Computed values

Compound	Symmetry	Method	Result
orthorhombic TiW	#51	DFT-r2SCAN	plasma frequency ωp 4.30 eV; rms electron group velocity at EF 3.28 ×10⁵ m/s; ρλ 9.19 ×10⁻¹⁶ Ω m²; lowest Drude plasma frequency 1.61 eV; ωp,max 5.15 eV; resistivity × MFP along the best axis 6.42 ×10⁻¹⁶ Ω m²
triclinic Na3FePd2O6	#2	r2SCAN+U	hull distance 79 meV/atom; volumetric mass density 5.39 g/cm³
orthorhombic MgZr5Rh6	#71	DFT-r2SCAN	first-neighbor distance r(Zr–Rh) 2.77 Å; first-neighbor distance r(Mg–Rh) 2.85 Å
monoclinic KAg2PSeS3	#8	r2SCAN shifted to the HSE06 gap	refractive index in the long-wavelength limit 2.35; clamped-ion dielectric permittivity ε(∞) 5.52; refractive index at a wavelength of 589 nm 2.49; zero-frequency electronic birefringence Δn(0) 0.162; birefringence Δn at 589 nm 0.191; optical absorption edge at 1 μm⁻¹ (direct transitions only) 3.15 eV
Ag2MoO4	Fd-3m	DFT-r2SCAN	m*_DOS (electrons) 0.91 mₑ; 300 K effective density of conduction-band states NC 2.2e+19 cm^-3; energy offset of the second conduction band from the first 0.46 eV; hole effective mass mp* 3.8 mₑ; density of states effective mass of holes 6.9 mₑ; effective valence band density of states (300 K) 4.5e+20 cm^-3
monoclinic Ac3Re2O10	#12	DFT-r2SCAN	absolute value of the spin moment μS at the Re site (SOC included) 0.15 μB
triclinic C10H14N2O3	#2	r2SCAN+rVV10 shifted to the HSE06 gap	refractive index at 589 nm in a direction 51° from the b axis 1.54; refractive index n for 589 nm light polarised at 31° to the c axis 1.85; refractive index at 589 nm in a direction 40° from the b axis 2.51
rhombohedral YSc2Zn9	#166	DFT-r2SCAN	atomic volume 17 Å³/atom
tetragonal Y2MgNi	#123	DFT-r2SCAN	elastic tensor component C11 112 GPa; elastic tensor component C12 31.7 GPa; elastic tensor component C13 43.8 GPa; elastic tensor component C33 58.3 GPa; elastic tensor component C44 34.5 GPa; elastic tensor component C66 21.3 GPa
trigonal LaAuSb	#156	r2SCAN+rVV10	fraction of daylight transmitted by a 10-nm-thick film 29 %; width of the hyperbolic region 0.13 eV; average interband contribution to Im(ε) in the 800–2500 nm range 9.6
tetragonal HfZr2Ni2	#127	DFT-r2SCAN	shortest Ni–Ni distance 2.57 Å; first-neighbor distance r(Zr–Ni) 2.70 Å; first-neighbor distance r(Hf–Ni) 2.88 Å
monoclinic Rb3Cu2InF9	#12	r2SCAN+U	atomic volume 15 Å³/atom